Computed values

Within HISS, a H interstitial (H_i) in cuprite Cu2O (total spin moment of 1 μB in the 0 charge state and 0 μB in the -1 charge state, with a metastable structure in the -1 charge state) (remark: this method missed its lab check) is found to have a (0/-) level relative to the valence band maximum of 1.99 eV and a (0/-) level's depth below the conduction band minimum of 0.86 eV.